Simulation summary

Calculations on CaCrTeO6 (P-31c, No. 163) (start: r²SCAN) with spin-polarised G₀W₀@r2SCAN yield a r²SCAN-based G₀W₀ offset of the lowest unoccupied d level above the conduction band edge of 0.00 eV.
With spin-polarised G₀W₀@r2SCAN, we obtain for AgCr3O8 (C2/m, No. 12) (start: r²SCAN) a r²SCAN-based G₀W₀ offset of the lowest unoccupied d level above the conduction band edge of 0.00 eV.
Calculations on Na2CuF4 (P21/c) (start: r²SCAN) with spin-polarised G₀W₀@r2SCAN yield a r²SCAN-based G₀W₀ offset of the lowest unoccupied d level above the conduction band edge of 0.00 eV.
With spin-polarised G₀W₀@r2SCAN, we obtain for Na2PdF5 (C2/m, No. 12) (start: r²SCAN) a r²SCAN-based G₀W₀ offset of the lowest unoccupied d level above the conduction band edge of 0.00 eV.
Calculations on calcite-type vanadium borate (R-3c, No. 167) (start: r²SCAN) with spin-polarised G₀W₀@r2SCAN yield a r²SCAN-based G₀W₀ offset of the lowest unoccupied d level above the conduction band edge of 0.00 eV.
With spin-polarised G₀W₀@r2SCAN, we obtain for TiV2O4 (Fd-3m, No. 227) (start: r²SCAN) a r²SCAN-based G₀W₀ offset of the lowest unoccupied d level above the conduction band edge of 0.00 eV.
Calculations on ZnFeRhO4 (Imma, No. 74) (start: r²SCAN) with spin-polarised G₀W₀@r2SCAN yield a r²SCAN-based G₀W₀ offset of the lowest unoccupied d level above the conduction band edge of 0.00 eV.
With spin-polarised G₀W₀@r2SCAN, we obtain for Mg4VO5 (I4/m, No. 87) (start: r²SCAN) a r²SCAN-based G₀W₀ offset of the lowest unoccupied d level above the conduction band edge of 1.60 eV.